First-principles data

## amorphous Si3N4 with 4.3 NH2 and 4.3 NH per nm², band of the Si-N stretch of NH2 bonded to Si (the lower in wavenumber of 2 such; 2 modes per cell) at the reacting site after the step N-H* + SiMe3(NMe2) → N-SiMe3* + HNMe2, 1.2 nm² cell
PBEsol results
remark: not checked against measurements; one small patch, and a learned potential made the glass; the product may have lower forms; rough, from few k-points
IR intensity per cell summed over both in-plane directions: 94 km/mol

## hydroxylated (101) face of α-cristobalite SiO₂ with 4.9 OH nm⁻² present as single silanols, band of the O-H stretch of weakly hydrogen-bonded OH bonded to Si (the lower in wavenumber of 2 such; one mode per cell) at the reacting site before the step O-H* + Ru(EtCp)(dmpd) → O-Ru(dmpd)* + EtCpH (dmpd = 2,4-dimethylpentadienyl), simulation cell of 1.6 nm²
rev-vdW-DF2 results
remark: not checked against measurements
absolute IR intensity A per cell (E-field perpendicular to the surface): 17 km/mol

## bare Mo(110), band of the C-C stretch of CH bonded to two C and Mo (mixed with the bend of CH bonded to two C and two Mo; C-C stretch of CH bonded to two C and two Mo; the 2nd highest in wavenumber of 3 such; one mode per cell) at the reacting site after the step C5H5* → C5H4* + H* (earlier: Cp is adsorbed alone), 1.1 nm² cell
PBEsol results
remark: not checked against measurements; the product may have lower forms
absolute IR intensity A per cell (E-field perpendicular to the surface): 0.0 km/mol

## clean Ge(001)-2×1, band of the Ge-H stretch of GeH bonded to three Ge (one mode per cell) at the reacting site after the step GeH4(g) → GeH3* + H* (at the two atoms of one dimer (bare Ge and bare Ge)), 2.6 nm² cell
PBEsol results
remark: not checked against measurements; the product may have lower forms
absolute IR intensity A per cell (E-field perpendicular to the surface): 17 km/mol